Na3WO5 (P21/c) | r2SCAN+U (remark: the magnetic order is undecided) | site magnetic moment (max.) 0.87 Bohr magnetons | net magnetization 0.09 T | energetic preference for ferromagnetism over the lowest-lying alternative ordering 0.0 meV per magnetic atom
rhombohedral Ir3Te8 | r²SCAN | volumetric mass density 9.66 g/cm³ | E_hull (compound itself excluded from the hull) 26 meV atom⁻¹ | cohesive energy (E_coh) 3.88 eV per atom | DOS at E_F 0.29 per eV per atom